First-principles data

When RbHBrI in Pm, No. 6 is calculated with r2SCAN, the mean distance from the Rb site to its 10 nearest neighbours is 3.908 Å.